With r2SCAN, we obtain for the Ba-Au-Al compound BaAu3Al4 (P4/mmm) a volume-normalized absorption cross section of a small nanosphere in water (400–700 nm) of 22 μm²/μm³ and a volume-normalized absorption cross section of a small nanosphere in water (700–1350 nm) of 3.9 μm²/μm³.
Calculations on the Ca-In-Bi compound CaInBi2 (P4/mmm) with r2SCAN+rVV10 yield an average volume per atom of 28.9 Å³ per atom.